DFT results

As₄GaIn₅N₂ (P1, No. 1); DFT-PBE; energy of mixing from In5GaAs6 and In5GaN6 in the Cm structure: 84.51 meV/atom